## orthorhombic antiperovskite Ca3SiO(001) slab in Pnma, terminated by 2 Ca, with Ca beneath
DFT (r2SCAN) results
remark: The ionisation energy lies outside the usual range, so it may be wrong
unoccupied surface-state position below the conduction band edge: 0.18 eV
direction-averaged surface stress (tensile positive): 0.7 N/m

## BiAuCl4 in C2/c
r2SCAN+rVV10 results
single-layer electron affinity: 3.97 eV
layer thickness d (between outermost atomic centres): 6.32 Å
repeat distance per layer in the bulk: 7.65 Å
shortest interlayer contact: 3.41 Å

## IrIn3 in P42/mnm, (100) surface, ending in IrIn2 over IrIn2
DFT (r2SCAN) results
work function Φ: 3.94 eV

## intermetallic Sr6RhPd in C2/m
r2SCAN+rVV10 results
distance between the nearest strontium and rhodium atoms: 2.93 Å
distance between the nearest strontium and palladium atoms: 3.01 Å

## delafossite CuScO2 in R-3m, Zr on Sc's site, in the growth that favours it most
r2SCAN with HSE06 band edges results
remark: further charges may be stable
charge-state +1 formation energy (E_F at the VB maximum): -0.33 eV
charge-state 0 formation energy (E_F at the VB maximum): 2.41 eV
charge-state -1 formation energy (E_F at the VB maximum): 5.07 eV

## 1T-lithium vanadium disulfide, single Li ↔ V site swap, charge: 0
DFT (r2SCAN) results
energy required to interchange two atoms on nearby lattice sites: 1.06 eV

## β-gallium oxide in C2/m, N_O-Be_Ga associate
hybrid DFT (HSE06) results
remark: shallow levels aren't counted
lowest stable q: -2 e

## LaTixSc1−xO3 (x = 0.25) in Pnma, chemically disordered alloy
r2SCAN+U results
atomic volume: 13.1 Å3/atom